DFT results

crystal; space group; method; remark; elastic stiffness coefficient c44 [GPa]; Poisson's ratio νH in the Hill approximation; longitudinal sound speed in the polycrystalline material [km s⁻¹]; aggregate shear-wave velocity VS [km s⁻¹]; ΘD (elastic) [K]
rhombohedral K₃SI; R3; PET-MAD-S 1.6 (machine-learned potential); -; 9.67; 0.292; 3.109; 1.684; 159.6
trigonal Mn₂PI; P3m1; PET-OMat-S (machine-learned potential); "not the ground state; doubtful: it relaxed to a cell whose proportions differ from the given one's by over 8%"; 1.62; 0.387; 2.377; 1.022; 115.5